| Formula | System | Method | Remark | Result |
|---|---|---|---|---|
| reaction of HBr with In(OH)2(H2O)–PH2 (model compound for InP) that cleaves the In–P linkage in aqueous solution | 3 extra explicit H2O, [preassociated etchant] = 1 M, via initial coordination of the entering group to the metal | DLPNO-CCSD(T)/CBS//B3LYP-D4 plus ωB97M-V/SMD solvation | this method missed its lab check; the change with temperature is unreliable; the metal has fewer neighbors than in many solids, so may react far more easily than its film; the metal may hold too few waters; ωB97M-V's barriers on metals are below measured ones | per-bond log10 TST rate (rate in s⁻¹) for 1 M preassociated etchant at T = 80 °C -1.2 |
| aqueous cleavage of the Si-As bond of SiH2(OH)-AsH2 (a cluster model of arsenic-doped silicon) by OH⁻ with N(CH3)4⁺ | 1 M pre-complexed etchant, +3 explicit H2O, associative route | ωB97M-V/C-PCM//B3LYP-D4 | this method missed its lab check; the change with temperature is unreliable | per-bond log10 TST rate (rate in s⁻¹) for 1 M preassociated etchant at T = 80 °C 4.6 |
| aqueous oxidation of the Si(OH)F-Si back bond at an edge site of an H-capped Si10 cluster modelling silicon (100), by H2O2 with F⁻ | stepwise oxidation by 1 molar preassociated etchant with 3 added explicit waters | LC-ωPBE-D3(BJ)/SMD//B3LYP-D4 | this method missed its lab check; the change with temperature is unreliable | per-bond log10 TST rate (rate in s⁻¹) for 1 M preassociated etchant at T = 80 °C 2.0 |
| reaction of HCl with Al(OH)2(H2O)–SbH2 (model compound for AlSb) that cleaves the Al–Sb linkage in aqueous solution | 3 extra explicit H2O, [preassociated etchant] = 1 M, via initial coordination of the entering group to the metal | r2SCAN-D4/SMD//B3LYP-D4 | this method missed its lab check; the change with temperature is unreliable; the metal has fewer neighbors than in many solids, so may react far more easily than its film; the metal may hold too few waters; ωB97M-V's barriers on metals are below measured ones | per-bond log10 TST rate (rate in s⁻¹) for 1 M preassociated etchant at T = 80 °C 7.3 |
| aqueous oxidation of the Ge-Ge bond of Ge(OH)2-Ge on an edge of a ten-atom cage cut from germanium and capped with H, as on a (100) face (a cluster model of germanium) by HO2⁻ | extra explicit H2O: 3, etchant: 1 mol/L, reaction type: multistep oxidation | PBE0-D3(BJ)/SMD//B3LYP-D4 | this method missed its lab check; the change with temperature is unreliable; ωB97M-V's barriers for Ge and SiGe are far above those from measured etch rates | decadic logarithm of the Eyring–Polanyi rate per bond in s⁻¹ at 80 °C with etchant at 1 mol dm⁻³ 3.2 |
| aqueous-phase H2O2 oxidation of the SiH2(SiH3)-SiH3 cluster model of Si at its Si-Si bond | extra explicit H2O: 4, etchant: 1 mol/L, reaction type: multistep oxidation | DLPNO-CCSD(T)/CBS//B3LYP-D4 plus ωB97M-V/SMD solvation | this method missed its lab check; the change with temperature is unreliable | decadic logarithm of the Eyring–Polanyi rate per bond in s⁻¹ at 80 °C with etchant at 1 mol dm⁻³ -7.0 |
| aqueous cleavage of the Zn-O bond of Zn(OH)(H2O)2-OZn(OH)(H2O)2 (a cluster model of an oxide of In, Ga, Zn or Sn, such as IGZO or ITO) by HO2⁻ (keeping its O-O bond) | with 3 extra explicit water molecules and 1 M etchant, route where the new group first attaches to the metal | PBE0-D3(BJ)/SMD//B3LYP-D4 | this method missed its lab check; the change with temperature is unreliable; the metal has fewer neighbors than in many solids, so may react far more easily than its film; the metal may hold too few waters; ωB97M-V's barriers on metals are below measured ones; forms with a further bridge, which can be much lower, were left out | decadic logarithm of the Eyring–Polanyi rate per bond in s⁻¹ at 80 °C with etchant at 1 mol dm⁻³ 8.1 |
| the aqueous cleavage of the Si-N bond of Si(OH)F2-NHSiH3 (a cluster model of silicon nitride) by H2PO4⁻ | 3 further explicit waters, etchant at 1 mol/L, associative path | r2SCAN-D4/SMD//B3LYP-D4 | this method missed its lab check; the change with temperature is unreliable; ωB97M-V's Si-N barriers are far below those from measured etch rates | decadic logarithm of the Eyring–Polanyi rate per bond in s⁻¹ at 80 °C with etchant at 1 mol dm⁻³ 9.8; decadic logarithm of the Eyring–Polanyi rate per bond in s⁻¹ at 160 °C with etchant at 1 mol dm⁻³ 8.5 |
| Si–O bond cleavage in Si(OSiH3)3-OSiH3 (SiO2 cluster model) by HO2⁻ in aqueous solution with the anion's O–O bond left intact | 3 additional explicit H₂O, etchant at 1 mol L⁻¹, associative reaction path | LC-ωPBE-D3(BJ)/SMD//B3LYP-D4 | this method missed its lab check; the change with temperature is unreliable | decadic logarithm of the Eyring–Polanyi rate per bond in s⁻¹ at 80 °C with etchant at 1 mol dm⁻³ 1.8 |
| Si-H bond oxidation by H2O2 in aqueous solution (Si cluster model Si(SiH3)3-H) | 1 further explicit water, etchant at 1 mol/L, multistep oxidation | DLPNO-CCSD(T)/CBS//B3LYP-D4 plus ωB97M-V/SMD solvation | this method missed its lab check; the change with temperature is unreliable | decadic logarithm of the Eyring–Polanyi rate per bond in s⁻¹ at 80 °C with etchant at 1 mol dm⁻³ -13.0 |
| peracetic acid oxidation of the Ge–Ge bond of the Ge model cluster GeH2(GeH3)–GeH3 in water | one-step oxidation pathway at c_etchant = 1 M, model with 3 additional explicit H₂O | ωB97M-V/SMD//B3LYP-D4 | this method missed its lab check; the change with temperature is unreliable; probably too high, as this functional overestimates saddles with a long O-O bond; ωB97M-V's barriers for Ge and SiGe are far above those from measured etch rates | decadic logarithm of the Eyring–Polanyi rate per bond in s⁻¹ at 80 °C with etchant at 1 mol dm⁻³ -10.1 |
| aqueous cleavage of the Si-Ge bond of SiH2-Ge on an edge of a ten-atom cage cut from silicon and capped with H, as on a (100) face, with Si elsewhere (a cluster model of SiGe) by HF | 3 additional explicit H₂O, etchant at 1 mol L⁻¹, associative reaction path | LC-ωPBE-D3(BJ)/SMD//B3LYP-D4 | this method missed its lab check; the change with temperature is unreliable; rough, as its top isn't a saddle; ωB97M-V's barriers for Ge and SiGe are far above those from measured etch rates | decadic logarithm of the Eyring–Polanyi rate per bond in s⁻¹ at 80 °C with etchant at 1 mol dm⁻³ -6.6 |
| aqueous oxidation of the Ge-Ge bond of GeH-Ge at a corner of a ten-atom cage cut from germanium and capped with H, as on a (111) face (a cluster model of germanium) by HO2⁻ | extra explicit H2O: 3, etchant: 1 mol/L, reaction type: multistep oxidation | LC-ωPBE-D3(BJ)/SMD//B3LYP-D4 | this method missed its lab check; the change with temperature is unreliable; ωB97M-V's barriers for Ge and SiGe are far above those from measured etch rates | decadic logarithm of the Eyring–Polanyi rate per bond in s⁻¹ at 80 °C with etchant at 1 mol dm⁻³ -10.6 |
| the aqueous cleavage of the Si-O bond of SiF3-OAl(OH)3⁻ (a cluster model of a silicate of Al) by H3PO4 | 3 further explicit waters, etchant at 1 mol/L, associative path | PBE0-D3(BJ)/SMD//B3LYP-D4 | this method missed its lab check; the change with temperature is unreliable; the metal has fewer neighbors than in many solids, so may react far more easily than its film; the metal may hold too few waters; forms with a further bridge, which can be much lower, were left out | decadic logarithm of the Eyring–Polanyi rate per bond in s⁻¹ at 80 °C with etchant at 1 mol dm⁻³ 5.6; decadic logarithm of the Eyring–Polanyi rate per bond in s⁻¹ at 160 °C with etchant at 1 mol dm⁻³ 5.3 |
| Si–O bond cleavage in SiF3-OSi(OH)3 (SiO2 cluster model) by HO2⁻ in aqueous solution with the anion's O–O bond left intact | 3 additional explicit H₂O, etchant at 1 mol L⁻¹, associative reaction path | r2SCAN-D4/SMD//B3LYP-D4 | this method missed its lab check; the change with temperature is unreliable | decadic logarithm of the Eyring–Polanyi rate per bond in s⁻¹ at 80 °C with etchant at 1 mol dm⁻³ 6.5 |
| aqueous cleavage of the Si-O bond of SiF-O at a corner of the prism Si6O9, on the edge between its two triangles, whose other corners bear H (a cluster model of SiO2) by F⁻ | 3 additional explicit H₂O, etchant at 1 mol L⁻¹, associative reaction path | LC-ωPBE-D3(BJ)/SMD//B3LYP-D4 | this method missed its lab check; the change with temperature is unreliable | decadic logarithm of the Eyring–Polanyi rate per bond in s⁻¹ at 80 °C with etchant at 1 mol dm⁻³ 2.8 |